{"formula": "monoclinic CoF5Y", "sg": "C2/c, #15", "xc": "DFT-r2SCAN", "lattice constant a [Å]": 8.956, "length of lattice vector b [Å]": 6.666, "c [Å]": 7.493}
{"formula": "(11-20) hexagonal As2CuPdSr2 surface", "sg": "P-6m2, #187", "case": "film thickness 4.2 Å", "xc": "r2SCAN+rVV10", "computed bandgap [eV]": 0.00}